At the derived from HSE06, and from the study of doping limits (r²SCAN+rVV10, against HSE06's band edges) level, As4Te3S3 in Cm shows a separation of the n-type and p-type Fermi-level pinning energies of 0.07 eV.
At the DD-r²SCANH with spin-orbit coupling level, HfO2 (hafnia) in Pbcn shows a DD-r²SCANH direct–fundamental gap difference E_g,dir − E_g of 0.04 eV.
At the r2SCAN meta-GGA level, the (1 0 0) facet of zinc aluminate spinel in Fd-3m shows an energy change upon H2O adsorption on a metal or metalloid ion of -1.47 eV, an energy change upon NH3 adsorption on a metal or metalloid ion of -1.54 eV and a relative energy of adsorption ΔE_ad(H2O) − ΔE_ad(NH3) at a surface metal or metalloid ion of 0.07 eV.
At the r²SCAN+rVV10 level, Sc10Ge3Sb3 in P-62m shows a net spin moment of 0.00 μ_B/atom.
According to r2SCAN meta-GGA, SrLaMgSbO6 in Pc has a formation energy per atom of -2.86 eV/atom.
According to HSE06+D3, TiSnS3 in Pnma has a cell volume per atom of 20.1 Å3/atom.
According to r²SCAN+rVV10, SnTe5 in P-3m1 has a crystal density of 6.68 g/cc, a decomposition energy (negative if stable) of 66 meV per atom, a cohesion energy of 2.70 eV/atom and a density of states at the Fermi level of 0.56 per eV per atom.
According to r2SCAN meta-GGA, the (1 3 0) facet of MoSiB in Cmcm has a vacuum work function of 4.70 eV.
According to r2SCAN meta-GGA, the (1 0 3) facet of NdCu2Si2 in I4/mmm has a surface energy per unit area of 1.35 J/m^2.
According to HSE06 hybrid DFT, CdAl4Sb4S in R3m has a theoretical band-gap energy of 1.34 eV.
According to RPBE, the (3 1 0) facet of Yb4Bi3 in I-43d (remark: relaxed again to a volume 9% larger than its try's) has a RPBE adsorption energy of N of 0.11 eV.
According to evGW0 from r²SCAN, Ba6Si2O in P2_1/c has a minimum direct band gap (evGW0) of 0.27 eV.
At the r2SCAN meta-GGA level, Ti3HSiO in Cmcm shows a formation energy per atom of -1.39 eV/atom.
At the r²SCAN+rVV10 level, CaB2C2 in I4/mcm shows a formation energy per atom of -0.44 eV/atom.
According to HSE06 hybrid DFT, NaZnAs in P4/nmm has a theoretical E_g (direct) of 1.15 eV, a crystal density of 4.41 g/cc and a decomposition energy (negative if stable) of -93 meV per atom.
At the r2SCAN meta-GGA level, HfGa8C7 in R-3m shows a bulk elastic modulus of 158 GPa.
According to DFT (PBEsol), Zr2TaC2 in C2/c has a crystal density of 8.92 g/cc, a decomposition energy (negative if stable) of 34 meV per atom and a density of states at the Fermi level of 0.36 per eV per atom.
According to r²SCAN+rVV10, CuGaTeS in I212121 has a net spin moment of 0.00 μ_B/atom.
According to r²SCAN+rVV10, Hg7Cd8ReTe8S8 in P1 has a formation energy per atom of -0.30 eV/atom.
According to r2SCAN meta-GGA, Y31WAg32 in Im-3m has a formation energy per atom of -0.27 eV/atom.
According to a search for surface states (r²SCAN), CaCu2O4 in I4_1/a (remark: may differ on a face or cut of like energy) has a theoretical in-gap extent of unoccupied surface states below the bulk CBM of 0.00 eV, a theoretical energy by which filled surface states extend into the bandgap of 0.09 eV and a theoretical energy range of the band gap covered by surface states of 0.09 eV.
At the r²SCAN+rVV10 level, the (0 0 1) facet of Tb5SiSe5 in C2/m shows a vacuum work function of 4.11 eV.
According to r²SCAN+rVV10, Y5Te7 in C2/m has a shear modulus G of 26 GPa and an elastic modulus (E) of 65 GPa.
According to r²SCAN+rVV10, a neutral vacant Te site in AgBi4Te7 in P-3m1 (Te-rich) has a formation enthalpy of 0.42 eV.